DFT results

compound; symmetry; functional; bulk elastic modulus [GPa]; observed
ordered Hg0.25Cd0.75Te2; R-3; r²SCAN+rVV10; 46; -
Ti3Pd2Te; I4/mmm; r²SCAN; 39; -
Rb2BeSiTe2Se2; C2/c; r²SCAN+rVV10; 17; -
Mg3Ni2; P-3m1; r²SCAN; 70; -
Li7BiSe2; C2/m; r²SCAN; 31; -
InAsO4; P2/c; r²SCAN+rVV10; 201; -
PbAu7TcSb7F48; P-1; r²SCAN+rVV10; 23; -
KNaGa2Ti4O12; P2_1/m; r²SCAN+rVV10; 80; -
WO3; Amm2; r²SCAN; 165; WO3 (P21/c): bulk modulus = 27 GPa
GdTiTaO6; P2_1/c; r²SCAN; 190; -
Pb3BiTe4; Pm-3m; r²SCAN+rVV10; 46; -
(NH4)3RbSn4Cl12; P1; r²SCAN; 10; -